Simulation summary

At the derived from HSE06, and from the study of self-trapping (r2SCAN, with the carrier's self-interaction removed), with any spin-orbit correction level, Pb2O3 (P21/c) shows a computed band gap, with any spin-orbit shift, less the depth of the self-trapped electron's level of 1.28 eV. According to derived from HSE06, and from the study of self-trapping (r2SCAN, with the carrier's self-interaction removed), with any spin-orbit correction, ZrGeO4 (I41/a) has a computed band gap, with any spin-orbit shift, less the depth of the self-trapped electron's level of 4.23 eV. At the derived from HSE06, and from the study of self-trapping (r2SCAN, with the carrier's self-interaction removed), with any spin-orbit correction level, Sr<sub>5</sub>Ta<sub>4</sub>O<sub>15</sub> (P-3c1) shows a computed band gap, with any spin-orbit shift, less the depth of the self-trapped electron's level of 3.90 eV. According to derived from HSE06, and from the study of self-trapping (r2SCAN, with the carrier's self-interaction removed), with any spin-orbit correction, wolframite-type InVO4 (P2/c) has a computed band gap, with any spin-orbit shift, less the depth of the self-trapped electron's level of 2.54 eV.